Computed values

amorphous As35Ge13Se52; r²SCAN (remark: a learned potential made the glass); low-frequency dielectric constant 10.887
glassy 57.8SiO2–19.3ZrO2–16CaO–7B2O3 (mol%); r²SCAN (remark: a learned potential made the glass); low-frequency dielectric constant 6.847
glassy 38.2ZnO–34.4SnO2–14Al2O3–13.4Ga2O3 (mol%); r²SCAN (remark: a learned potential made the glass); low-frequency dielectric constant 12.831
glassy 72.2SiO2–16.7GeO2–6.1B2O3–5La2O3 (mol%); r²SCAN (remark: a learned potential made the glass); low-frequency dielectric constant 5.462
amorphous Hf60La21Si10Zr9 oxide; r²SCAN (remark: a learned potential made the glass); low-frequency dielectric constant 18.027
glassy Si0.6Ca0.33Al0.07O1.446N0.126; r²SCAN (remark: a learned potential made the glass); low-frequency dielectric constant 7.466
amorphous Zr90La10 oxynitride with 50% N; r²SCAN (remark: a learned potential made the glass); low-frequency dielectric constant 30.090
glassy 75HfO2–20Y2O3–5La2O3 (mol%); r²SCAN (remark: a learned potential made the glass); low-frequency dielectric constant 20.665
glassy 45.5ZnO–19.8In2O3–34.7SnO2 (mol%); r²SCAN (remark: a learned potential made the glass); low-frequency dielectric constant 15.558
glassy 97.4SiO2–2.6Na2O (mol%); r²SCAN (remark: a learned potential made the glass); low-frequency dielectric constant 4.262
glassy 44.4In2O3–51.9SnO2–3.7Ga2O3 (mol%); r²SCAN (remark: a learned potential made the glass); low-frequency dielectric constant 15.509
glassy 72SiO2–20GeO2–8TiO2 (mol%); r²SCAN (remark: a learned potential made the glass); low-frequency dielectric constant 4.327
glassy 26SiO2–12TiO2–6BaO–56TeO2 (mol%); r²SCAN (remark: a learned potential made the glass); low-frequency dielectric constant 15.140
glassy 26.6Al2O3–40.5SiO2–32.9BaO (mol%); r²SCAN (remark: a learned potential made the glass); low-frequency dielectric constant 8.183
glassy 63.8Al2O3–27.6HfO2–8.6Lu2O3 (mol%); r²SCAN (remark: a learned potential made the glass); low-frequency dielectric constant 11.316
glassy 39.8In2O3–49.6SnO2–10.5Ga2O3 (mol%); r²SCAN (remark: a learned potential made the glass); low-frequency dielectric constant 15.792